NiAsO3 in P-31m by r2SCAN → total magnetic moment per atom 0.00 μB per atom
half-Heusler ZrPtSn by HSE06 → calculated smallest direct band-gap energy Eg,dir 2.16 eV, calculated E_gap with SO coupling 1.18 eV
TiTa₆Mo₅ in Cmmm by r2SCAN+rVV10 → modulus of rigidity 64 GPa, Young's modulus 175 GPa
Lu2Cu2In in P4/mbm by the Boltzmann equation for a metal (r2SCAN, scaled by Ziman's formula, with PBEsol's spin-orbit correction) → r2SCAN Ziman electron-phonon resistivity at 77 K, SOC-corrected where applicable 6.41 micro-ohm cm